Computed values

crystal & space group & method & remark & formation energy [eV per atom] \\
\hline
ordered Y2CoIn0.5Ga1.5 & Cm & PET-OMat-S (machine-learned potential) & - & -0.49 \\
CrFePd3Pt3 & Amm2 & MS-PBEl & doubtful: it includes the strain energy of another functional's geometry & -0.24 \\
Cd5Se4Te & I-4 & DFT-LDA & doubtful: it includes the strain energy of another functional's geometry & -0.48 \\
ordered In0.4Al0.6P0.6As0.4 & Imm2 & r2SCAN+D3(BJ)-ATM & - & -0.54 \\